{"compound": "NdBi₂O₄Cl", "space_group": "P4/mmm", "method": "DFT-r2SCAN", "11 component of the elastic stiffness tensor in Voigt notation [GPa]": 170, "12 component of the elastic stiffness tensor in Voigt notation [GPa]": 84.7, "13 component of the elastic stiffness tensor in Voigt notation [GPa]": 30.6, "33 component of the elastic stiffness tensor in Voigt notation [GPa]": 86.9, "44 component of the elastic stiffness tensor in Voigt notation [GPa]": 16.8, "66 component of the elastic stiffness tensor in Voigt notation [GPa]": 79.9}
{"compound": "Hf2WIn", "space_group": "P4/mmm", "method": "DFT-r2SCAN", "real part of the dielectric constant at a wavelength of 633 nm": 13, "absorptive part ε2 of the complex permittivity for 633 nm light": 19}
{"compound": "LaAu₂Bi intermetallic", "space_group": "P6₃/mmc", "method": "r2SCAN+rVV10", "La 5d PDOS at EF (states/eV/La atom)": 0.38, "La 4f PDOS at EF (states/eV/La atom)": 0.050, "Au 5d PDOS at EF (states/eV/Au atom)": 0.044, "Bi 6s PDOS at EF (states/eV/Bi atom)": 0.029, "Bi 6p PDOS at EF (states/eV/Bi atom)": 0.23}
{"compound": "Tl₃NbBr₂F₆", "space_group": "P3̄m1", "method": "DFT-r2SCAN", "volume per atom [Å3/atom]": 22.7}
{"compound": "Ag₂AsHSe₄", "space_group": "P1", "method": "DFT-r2SCAN", "conduction-band effective mass 18° off the bc-plane normal [m₀]": 0.24, "me* at 8° from b [m₀]": 0.35, "electron effective mass along a direction 18° from [101̄] [m₀]": 0.64}
{"compound": "Th₂Ga intermetallic", "space_group": "I4/mcm", "method": "DFT-r2SCAN", "mean Bader basin volume V_Bader of Th [Å3]": 29.9, "mean Bader basin volume V_Bader of Ga [Å3]": 23.5}
{"compound": "palladium copper antimonide (PdCu₄Sb)", "space_group": "F4̄3m", "method": "DFT-r2SCAN", "volume per atom [Å3/atom]": 13.8}
{"compound": "C₁₂H₂₀O₂", "space_group": "P2₁", "method": "r2SCAN+rVV10", "shortest H–O distance [Å]": 0.99, "shortest C–H distance [Å]": 1.08, "C–C nearest-neighbor distance [Å]": 1.34}